PtCdSb (space group F-43m) by DFT-r2SCAN => share of sunlight that a flat surface absorbs 42 %, plasmonic quality −ε1/ε2 at 633 nm 0.00, reflectance at 633 nm 39 %, transmittance of daylight through a film 10 nm thick 35 %
YB5C (space group P4mm), wavelength: 633, thickness: 10 by DFT-PBEsol => share of sunlight that a flat surface absorbs 39 %, transmittance of daylight through a film 10 nm thick 54 %, width of the hyperbolic range of photon energy 0.00 eV, contrast of the reflectance between polarisations at 633 nm 30 points
CaZn (space group Cmcm) by DFT-r2SCAN => share of sunlight that a flat surface absorbs 25 %, plasmonic quality −ε1/ε2 at 250 nm 0.00, reflectance at 250 nm 24 %, transmittance of daylight through a film 10 nm thick 48 %
η-Ti3N2 (space group R-3m) by r2SCAN+rVV10 => share of sunlight that a flat surface absorbs 41 %, plasmonic quality −ε1/ε2 at 633 nm 0.10, reflectance at 633 nm 57 %
ScRhSi (space group Pnma) by r2SCAN+rVV10 => share of sunlight that a flat surface absorbs 50 %, plasmonic quality −ε1/ε2 at 633 nm 0.00, reflectance at 633 nm 47 %, contrast of the reflectance between polarisations at 633 nm 3 points
TiBF (space group P-3m1) by r2SCAN+rVV10 => share of sunlight that a flat surface absorbs 51 %, plasmonic quality −ε1/ε2 at 633 nm 0.00, reflectance at 633 nm 36 %, contrast of the reflectance between polarisations at 633 nm 11 points
In2TiS2 (space group P-3m1) by r2SCAN+rVV10 => share of sunlight that a flat surface absorbs 32 %, plasmonic quality −ε1/ε2 at 633 nm 0.66, reflectance at 633 nm 66 %
Ac2SnTe4Se3 (space group Amm2) by r2SCAN+rVV10 => share of sunlight that a flat surface absorbs 45 %, plasmonic quality −ε1/ε2 at 633 nm 0.04, reflectance at 633 nm 46 %, transmittance of daylight through a film 10 nm thick 60 %, contrast of the reflectance between polarisations at 633 nm 31 points, ratio of the second-greatest to the greatest of the three principal plasma energies 0.98
KSrHg2 (space group Fm-3m) by DFT-r2SCAN => share of sunlight that a flat surface absorbs 24 %, plasmonic quality −ε1/ε2 at 800 nm 3.57, reflectance at 800 nm 88 %, transmittance of daylight through a film 10 nm thick 74 %, contrast of the reflectance between polarisations at 800 nm 0 points, ratio of the second-greatest to the greatest of the three principal plasma energies 1
YMgAg (space group P-62m) by DFT-r2SCAN => share of sunlight that a flat surface absorbs 34 %, plasmonic quality −ε1/ε2 at 450 nm 0.70, reflectance at 450 nm 58 %, contrast of the reflectance between polarisations at 450 nm 1 points
CaGeAs (space group Cmcm) by DFT-r2SCAN => share of sunlight that a flat surface absorbs 55 %, plasmonic quality −ε1/ε2 at 555 nm 0.00, reflectance at 555 nm 28 %, transmittance of daylight through a film 10 nm thick 50 %, contrast of the reflectance between polarisations at 555 nm 31 points
Ba4Sb4I3 (space group I4/mmm) by DFT-r2SCAN => share of sunlight that a flat surface absorbs 51 %, plasmonic quality −ε1/ε2 at 633 nm 0.00, reflectance at 633 nm 42 %, transmittance of daylight through a film 10 nm thick 67 %
BaZn2 (space group Imma) by r2SCAN+rVV10 => share of sunlight that a flat surface absorbs 38 %, plasmonic quality −ε1/ε2 at 633 nm 0.00, reflectance at 633 nm 52 %
TaWSi4 (space group P4/mmm) by DFT-r2SCAN => share of sunlight that a flat surface absorbs 52 %, plasmonic quality −ε1/ε2 at 633 nm 0.00, reflectance at 633 nm 43 %, transmittance of daylight through a film 10 nm thick 20 %
Cu8Sn (space group I4/mmm) by DFT-r2SCAN => share of sunlight that a flat surface absorbs 20 %, plasmonic quality −ε1/ε2 at 633 nm 2.31, reflectance at 633 nm 81 %, share of daylight that a film 10 nm thick passes 45 %
BiPdTe (space group P213) by DFT-r2SCAN => share of sunlight that a flat surface absorbs 42 %, plasmonic quality −ε1/ε2 at 633 nm 0.00, reflectance at 633 nm 53 %, transmittance of daylight through a film 10 nm thick 19 %